At the r2SCAN level, Ni in solid solution in hexagonal TaSi2 (tantalum disilicide) [P6222] (chemical-potential range limited by precipitation of the pure elements or by vacancies forming spontaneously, without other compounds as competing phases) (remark: this method missed its lab check; this route is in doubt) shows an activation energy for Ta-vacancy-mediated diffusion at equilibrium under Ta-rich conditions, referenced to the most stable site of 11.22 eV and a Q (V_Ta mechanism, equilibrium, Si-rich, from the most stable site) of 7.77 eV.

At the RPBE on r2SCAN geometries level, Ti in solid solution in trigonal Ta2N (ditantalum nitride) [P-31m] (chemical-potential range limited by precipitation of the pure elements or by vacancies forming spontaneously, without other compounds as competing phases) (remark: the same calculation in r2SCAN missed its lab check) shows an activation energy for Ta-vacancy-mediated diffusion at equilibrium under Ta-rich conditions, referenced to the most stable site of 5.62 eV and a Q (V_Ta mechanism, equilibrium, N-rich, from the most stable site) of 4.45 eV.

According to r2SCAN, dissolved Si in TaN [P-6m2] (rich limits set by the pure elements or spontaneous vacancies, ignoring other compounds) (remark: this method missed its lab check; this route is in doubt) has an activation energy for Ta-vacancy-mediated diffusion at equilibrium under Ta-rich conditions, referenced to the most stable site of 6.98 eV and a Q (V_Ta mechanism, equilibrium, N-rich, from the most stable site) of 3.57 eV.

According to RPBE on r2SCAN geometries, Ni in solid solution in cubic TaC (tantalum carbide) [Fm-3m] (chemical-potential range limited by precipitation of the pure elements or by vacancies forming spontaneously, without other compounds as competing phases) (remark: the same calculation in r2SCAN missed its lab check; this route is in doubt) has an activation energy for Ta-vacancy-mediated diffusion at equilibrium under Ta-rich conditions, referenced to the most stable site of 6.82 eV and a Q (V_Ta mechanism, equilibrium, C-rich, from the most stable site) of 5.85 eV.